Computed values

Compound	Symmetry	Case	Method	Result
SnPb4SeTe4 (110) surface	I4mm, #107	film thickness 6.4 Å	r²SCAN	calculated energy gap 1.09 eV
MoWSTe3	P2_1/m, #11	two-dimensional crystal, 2-layer slab	mTASK	E_vac − E_CBM 3.09 eV
RbCsHCl	R3m, #160	-	r²SCAN	a-axis length 4.596 Å; unit-cell parameter c 22.84 Å
RuW2Ta2	I4/mmm, #139	-	r²SCAN	N(E) within ~0.4 eV of E_F 0.672 states/eV per atom